Compound	Space group	Method	R2SCAN gap without the coupling [eV]
Cd₂PAt	I4̄2d	r2SCAN	1.16
InHfSbO₆	P3̄1c	r2SCAN	2.91
Sr₂CdWO₆	P2₁/c	r2SCAN	3.66
K2ZnGeS4	I-4	r2SCAN	3.02
C14H14N2O2S2	P-1	r2SCAN	3.15
Ag₂Te₂O₅	Ima2	r2SCAN	2.20
AgBi₄F₁₃	I4̄	r2SCAN	4.33
Ba₂HgS₅	Pnma	r2SCAN	1.93
Na₂HPO₄	P2₁	r2SCAN	5.65
C₁₂H₈Cl₂N₄Pd	P2₁/c	r2SCAN	1.70
K2AuBr7	I4/mmm	r2SCAN	1.25
Cs₂TlLaO₄	I4̄	r2SCAN	2.40